First-principles data

formula  space group  case  theory  remark  result
CH3CH(CH3)OH* → CH3CH(CH3)O* + H* step on the (0001) facet of Ru precovered with 0.6 p-cymene per nm²  -  1.59 nm² cell, cymene: p-cymene  harmonic transition-state theory on RPBE//rev-vdW-DF2  may be too fast, as any rise to the separated fragments isn't counted; the reactant is unbound in this method, so this means little  log10 of the forward rate constant in s⁻¹ at 200 °C 6.6; log10 of the forward rate constant in s⁻¹ at 300 °C 7.7; log10 of the forward rate constant in s⁻¹ at 400 °C 8.5
amorphous gallium zinc oxide with an atomic Ga:Zn ratio of 1:2  -  O atom (bonded to 1 Ga and 2 Zn; 3.34 Å from the defect) at an O vacancy (charge 0; the missing O was bonded to 1 Ga and 3 Zn; nearest metals Zn at 1.4 Å, Ga at 1.7 Å, Zn at 2.5 Å, Zn at 2.7 Å and Zn at 2.8 Å)  HSE06 on r2SCAN geometries  such values missed their lab check; a learned potential made the glass  ¹⁷O C_Q 5.05 MHz
the gas-phase protolysis AlH(CH3)Cl + H2 → AlH2Cl + CH4  -  -  transition-state theory with Eckart tunneling on CCSD(T)//ωB97X-D3(BJ)  the same calculation in ωB97M-V missed its lab check on rates  log10 of the high-pressure-limit rate constant (cm³ molecule⁻¹ s⁻¹) at 100 °C -30.1; log10 of the high-pressure-limit rate constant (cm³ molecule⁻¹ s⁻¹) at 200 °C -26.5; log10 of the high-pressure-limit rate constant (cm³ molecule⁻¹ s⁻¹) at 300 °C -24.1; log10 of the high-pressure-limit rate constant (cm³ molecule⁻¹ s⁻¹) at 400 °C -22.3
gas-phase reaction Mo(MeCp)(CO)(NO) + SiF(OH)(OSiH3)2 → MoH(OSiF(OSiH3)2)(MeCp)(CO)(NO)  -  second reactant: a molecular model of a silanol beside a fluoride; surface modeled: silica  ωB97M-V//ωB97X-D3(BJ)  not checked against measurements  enthalpic barrier at 298 K from infinitely separated reactants along the singlet reaction path -29.7 kJ/mol
amorphous multicomponent oxide with In, Ga and Zn cations in a mole ratio of 1:3:2  -  Zn atom (with a share of the trapped electrons; neighbours O at 1.97, 2.04 and 2.13 Å; nearest metal In at 2.57 Å; 2.4 Å from the defect) at interstitial H (charge -1; as a hydroxyl; nearest metals Zn at 2.4 Å, Zn at 2.4 Å, Zn at 2.4 Å, Ga at 2.6 Å and In at 2.7 Å)  HSE06 ΔSCF on r2SCAN geometries  not checked against measurements; a learned potential made the glass; metals trap two of the electrons, and in HSE06 such forms are almost never as stable as charge +1; includes a lasting rearrangement of the glass; without the cell's charged background, about 0.2 eV higher per unit of positive charge  ΔE_B(Zn 2p) with respect to the pristine-film Zn average -0.52 eV
the reaction Si3H8* → SiH3SiH2SiH2* + H* on Co/Si-terminated CoSi(100) precovered with 3.4 CO per nm²  -  1.17 nm² cell  optB88-vdW//rev-vdW-DF2  the same calculation in rev-vdW-DF2 missed its lab check on clean surfaces' barriers; an adsorbate has partly split  reverse reaction barrier with respect to separately adsorbed products 0.75 eV
AlN  -  boron–vacancy complex (B_Al–Va_N), net spin moment: 1 μB for charge 0, 0 μB for charge -1  DD-r2SCAN  a lower electronic state was found; such values missed their lab check  vertical photoionization energy for electron emission from charge state -1 3.18 eV; photon energy of vertical emission on hole capture at charge -1, if radiative 3.47 eV
NH2/NH-terminated β-Si3N4(0001) (6.0 NH2/nm², 6.0 NH/nm²)  -  etch step (*N)2(*NH)Si(CF3) + H2O(g) → (*N)2(*NH)Si(OH) + CHF3(g) (H2O replacing CF3), lateral cell size: 1.50 nm²  rev-vdW-DF2//r2SCAN+rVV10  not checked against measurements  pre-reaction adsorption energy (negative = favorable) -0.45 eV; net energy change from isolated reactants to isolated products -1.42 eV
α-cristobalite SiO2(101) with 4.9 Q³ silanols/nm²  -  V atom (in C4H13N2OV; bonded to 2 N and O, and to O of the surface) of the adsorbed product of the step O-V(NMe2)3* + H2O → O-V(NMe2)2(OH)* + HNMe2 (earlier: V(NMe2)4 binds at O-H and loses NMe2 as HNMe2), adsorbed at a surface density of 0.61 × 10¹⁴ per cm²  r2SCAN ΔSCF on r2SCAN+rVV10 geometries  not checked against measurements; the product may have lower forms; about the mean of a spin-split line; less sure for a transition metal in a compound  ΔE_IS(V 2p3/2) relative to V bonded to O and 3 Cl in gaseous VOCl3 -2.61 eV
reaction MoH2Cp2* + H* → MoHCp2* + H2* on Mo(321) precovered with 10.8 H per nm²  -  periodic surface cell of 1.67 square nanometres  rev-vdW-DF2  the barrier may be too high, as the path starts above the reactants' lowest state  breaking Mo-H bond distance at the TS 2.05 Å; forming H–H bond length in the transition state 1.04 Å; abs(ν_imag) at the TS, rigid slab 417 cm^-1; net adsorbate charge at the transition state from Bader analysis -1.30 e; zero-point energy correction to the forward activation energy -0.10 eV
the reaction CH3C(CH)CH3* → CH3C(C)CH3* + H* on Al/Ru-terminated RuAl(110)  -  -  rev-vdW-DF2  not checked against measurements  reaction energy at infinite separation of the adsorbed species -0.50 eV
amorphous multicomponent oxide with In, Ga and Zn cations in a mole ratio of 3:2:1  -  O atom (bonded to 1 Ga and 2 Zn; 3.01 Å from the defect) at interstitial H (charge -1; as H on metal; nearest metals Zn at 1.6 Å, In at 1.9 Å, In at 2.8 Å, Ga at 3.1 Å and In at 3.4 Å)  DFT (r2SCAN)  such values missed their lab check; a learned potential made the glass; usually not the lowest form at this charge; includes a lasting rearrangement of the glass  ¹⁷O C_Q 4.16 MHz; EFG tensor asymmetry 0.47
Ge(OH)F2-SiH3 + CH3C(O)OOH reaction in water (Ge-Si bond oxidation, cluster model of SiGe)  -  3 more waters included explicitly, 1 mol dm⁻³ etchant, oxidation proceeds stepwise  ωB97M-V/SMD//B3LYP-D4  this method missed its lab check; B3LYP-D4 and ωB97M-V disagree, so the saddle may be misplaced; ωB97M-V's barriers for Ge and SiGe are far above those from measured etch rates  activation free energy at 25 °C (largest rise from the reactants or any earlier minimum, on or off the pathway) 68.0 kJ/mol; decadic logarithm of the Eyring–Polanyi rate per bond in s⁻¹ at 25 °C with etchant at 1 mol dm⁻³ 0.9
C  Fd-3m, #227  tin–vacancy pair (Sn_C–Va_C), q = 0, S = 1, approximate D_3d symmetry  DD-PBE0 on HSE06 geometries  such values missed their lab check; not corrected for spin contamination  ZFS parameter D (spin-spin only) 1003 MHz; magnitude of the spin-spin contribution to the fine-structure parameter E 0.00 MHz
single indium adatom at the B-type step edge, with its triangular microfacet, on rhodium (111)  -  -  transition-state theory on RPBE with PBEsol's prefactor  the same calculation in r2SCAN+rVV10 missed its lab check on barriers; only a scale, as the barrier is under 3 kT  per-path rate constant for adatom hopping on the terrace at 25 °C 1.8e+11 s⁻¹; per-path rate constant for adatom hopping on the terrace at 100 °C 2.6e+11 s⁻¹; per-path rate constant for adatom hopping on the terrace at 250 °C 4.1e+11 s⁻¹; per-path rate constant for adatom hopping on the terrace at 400 °C 5.2e+11 s⁻¹
alpha-Al2O3  -  gallium–nitrogen complex (Ga_Al–N_O), charge 0, spin 1/2, about C1 symmetry, nucleus: O with 4 Al at 1.87 to 2.03 Å, 2.69 Å from the atom with the most spin  r2SCAN on HSE06 geometries  in a test radical the isotropic part was over 25% off the all-electron value  Fermi contact hyperfine coupling a_iso of ¹⁷O -16.3 MHz; anisotropic ¹⁷O hyperfine coupling constant b (A∥ = a + 2b) -7.93 MHz
otherwise clean Si(001)-2×1, with its top layer of Ge  -  reaction GeCl3* → GeCl2* + Cl* (decomposition of an adsorbed fragment; the group's Cl moves to a surface Ge atom that is two bonds from its site, and its Ge atom bonds to a surface Ge atom that is two bonds from its site) at the two atoms of one dimer (Ge-GeCl3 and Ge-Cl), 2.36 nm² cell  r2SCAN+rVV10  a state with two lone dangling bonds may have a lower, spin-polarized form  ZPE(final state) − ZPE(initial state) 0.01 eV
hydroxylated monoclinic HfO2(001), with 7.6 bridging OH per nm², then modified (added HF: 5.7 per nm²)  -  recoil ejection of HfF from the surface, single trajectory, 13.02 eV kick to the whole HfF group along the outward normal (5 Hf-O and 1 Hf-F surface bonds, Hf 1.93 Å below the topmost atom), 1.06 nm² cell at 0 K, fragment taken as the kicked atoms with the ligands they carried, less any lost on the way  r2SCAN molecular dynamics  may be off, as the trajectory didn't conserve energy well  normal-component kinetic energy of the leaving fragment at 200.8 fs 0.77 eV; normal-component kinetic energy of the leaving fragment at 263.8 fs 0.53 eV; normal-component kinetic energy of the leaving fragment at 347.6 fs 0.28 eV; normal-component kinetic energy of the leaving fragment at 435.7 fs 0.33 eV; normal-component kinetic energy of the leaving fragment at 515.44 fs 0.39 eV
BAs (F-43m) with a substitutional germanium concentration of 1.1×10²¹ cm⁻³ (3.12% of the arsenic sublattice)  -  periodic dopants in the neutral charge state, lattice vectors of the r2SCAN-relaxed undoped host, spin-orbit effects omitted  DFT (r2SCAN)  the same calculation in HSE06 missed its lab check  computed E_g(charged) − E_g(neutral) for the undoped host with as many holes in jellium 0.019 eV; m*_h,opt of the undoped host at matched carrier density with jellium compensation 0.348 m_e; bare plasma frequency ω_p of the pristine host at equal hole density in a uniform neutralising background 2.13 eV
first reaction intermediate in the H3O⁺-assisted hydrolytic scission of the Si–O linkage of Si(OH)2F–OSi(OH)3 (modelling SiO2) in water  -  2 further explicit waters, etchant at 1 mol/L, associative path; at this point: adduct  ωB97M-V/SMD//B3LYP-D4  -  Si-O WBO (bond to leaving group) 0.67; central Si atomic charge (IAO) 1.95 e; charge of the departing O atom in the intrinsic atomic orbital basis -1.02 e
Ru-site La in amorphous Ru46W28N26  -  unweighted average over sites  RPBE on r2SCAN geometries  not checked against measurements; a learned potential made the glass; some hops differ from the host atom's; only 1 site gave a value; sites were chosen for an easy hop of the host's atom  binding energy of the solute–V_Ru pair at neighbouring sites (positive = bound) 2.16 eV
hexagonal La2O3  P-3m1, #164  fluorine–zirconium complex (F_O–Zr_La), ground-state structure at each charge state q  DD-r2SCAN  not checked against measurements  transition level ε(+2/+1) measured from the VBM 5.14 eV; linear pressure coefficient of ε(+2/+1) − E_VBM 4 meV/GPa; pressure coefficient of the (+2/+1) transition level relative to the conduction band, as depth below the CBM -1 meV/GPa
alpha-quartz GeO2  P3_121, #152  yttrium–hydrogen complex (Y_Ge–H_i), charge 0, C1 symmetry, local vibrational mode: the 3rd highest of 4, mostly of atoms other than the defect's H, in a phonon gap  DFT (r2SCAN)  -  squared amplitude of the normalised mass-weighted eigenvector on one O atom at a distance of 0.98 Å from the defect H 0.72; squared amplitude of the normalized mass-weighted eigenvector on a Ge atom close to the defect 0.15; mode kinetic energy fraction on the defect H 0.08
monoclinic Ga2O3  -  gallium-site lithium, charge +1, spin 3/2, on the Ga site with 4 O at a mean 1.84 Å, about Cs symmetry, nucleus: O with 2 Ga at 1.89 to 2.01 Å and 1 Li at 1.92 Å, 2.98 Å from the atom with the most spin, mean of 2 alike  r2SCAN on HSE06 geometries  the ground state is unsure; in a test radical the isotropic part was over 25% off the all-electron value  Fermi contact hyperfine coupling a_iso of ¹⁷O -34.1 MHz; anisotropic ¹⁷O hyperfine coupling constant b (A∥ = a + 2b) -38.2 MHz
rutile (100) TiO2/ZrO2 SL  -  7:1 cation-plane layering, stress-free cell, P2 symmetry, ideal rutile cell axes, single domain at 0 K under fixed strain  r2SCAN+rVV10 with PBEsol's Born charges and ε∞  this method missed its lab check; the rutile cell can't hold a distortion that may lower it; functionals disagree on whether it's polar; the cell is polar, so this may be a frozen ferroelectric's response; undoped rutile TiO2 comes out much too soft  secant permittivity along the layer normal between ±1 MV/cm 157; P(1 MV/cm) − P(0) normal to the layers 13.81 μC/cm2; out-of-plane ESD at 1 MV/cm 6.67 J/cm³
amorphous multicomponent oxide with In, Ga and Zn cations in a mole ratio of 1:1:4  -  metal atom (of those within 4 Å) whose 1s level changes most at an O vacancy (charge +2)  HSE06 ΔSCF on r2SCAN geometries  not checked against measurements; a learned potential made the glass; without the cell's charged background, about 0.2 eV higher per unit of positive charge; some sites include a lasting rearrangement of the glass  ΔE_B(Zn 2p) relative to the Zn average in the defect-free film (mean of the 13 sites coordinated to 3 O) 0.87 eV
amorphous InGaZnO4 of low density (5.53 g/cm³)  -  O atom (neighbours Zn at 2.01 Å (which has 4 O), Zn at 2.10 Å (4 O), In at 2.13 Å (4 O), In at 2.28 Å (6 O); 2.85 Å from the defect) at an O vacancy (charge 0; the missing O was bonded to 1 In, 1 Ga and 2 Zn; nearest metals Ga at 1.6 Å, Zn at 1.8 Å, In at 2.2 Å, Zn at 2.6 Å and Ga at 3.5 Å)  r2SCAN with half a core hole  such values missed their lab check; a learned potential made the glass  O K-edge absorption onset shift relative to the same atom without the defect -0.36 eV; shift in the center of gravity of the O K-edge absorption relative to the same atom without the defect -0.19 eV
the reaction SiHCl3* → SiCl3* + H* on Sc/Si-terminated ScSi(010) (axes c < a < b)  -  -  RPBE//rev-vdW-DF2  the path may rise further; it probably has a faster way to split; only an estimate, as no saddle converged; a reactant or product has no intact minimum; further bonds break past the saddle  transition-state energy relative to the gas-phase reactant -1.76 eV
Si dangling bond (backed by two Si and one Ge) with added NH2 near the interface of HfO2/SiO2 on Si0.75Ge0.25(001) strained to Si  -  0.5 Å into the Si0.75Ge0.25 from interface 1, its upper (001) face against SiO2  DFT (r2SCAN)  one site in one model; its depth differs with its charge; this method missed its lab check  equilibrium N-H bond length, charge state 0 1.009 Å; nitrogen–hydrogen harmonic stretching wavenumber, charge state 0 3581 cm^-1; anharmonic N-H stretch LVM frequency, charge state 0 3438 cm^-1; N-D stretch frequency in the harmonic approximation, charge state 0 2617 cm^-1; anharmonic stretch wavenumber of the N-D bond, charge 0 2540 cm^-1
amorphous indium gallium oxide with an atomic In:Ga ratio of 2:1  -  In atom (bonded to 6 O at 2.09 to 2.34 Å), quenched structure 5, no defects  r2SCAN with semicore states  such values missed their lab check, which had only other elements; a learned potential made the glass; the sign means little, as η is near 1  ¹¹⁵In NMR quadrupolar coupling parameter C_Q 178 MHz
amorphous In-Ga-Zn oxide (In:Ga:Zn = 2:1:2)  -  H atom (of a hydroxyl; nearest O at 0.966 and 2.72 Å; its O has Zn at 2.07 Å (which has 3 O), In at 2.24 Å (6 O), Zn at 2.25 Å (5 O)) at interstitial H (charge -1; as a hydroxyl; nearest metals Zn at 2.6 Å, Zn at 2.7 Å, In at 2.7 Å, Ga at 3.0 Å and Zn at 3.2 Å)  HSE06 on r2SCAN geometries  such values missed their lab check, which had only other elements; a learned potential made the glass; it may ionize in a larger cell; metals trap two of the electrons, and in HSE06 such forms are almost never as stable as charge +1; includes a lasting rearrangement of the glass  ²H QCC (C_Q) 0.307 MHz; EFG tensor asymmetry 0.04
amorphous In-Ga oxide (In:Ga = 1:2)  -  In atom (bonded to 5 O; 2.74 Å from the defect) at an O vacancy with one H 3.4 Å away (charge +1; as H on metal; the missing O was bonded to 1 In and 3 Ga; the metals nearest to the vacant site are Ga at 1.8 Å, Ga at 2.0 Å, Ga at 2.2 Å, In at 2.7 Å and Ga at 3.3 Å)  LAK on r2SCAN geometries  such values missed their lab check, which had only other elements; a learned potential made the glass  ¹¹⁵In NMR quadrupolar coupling parameter C_Q 245 MHz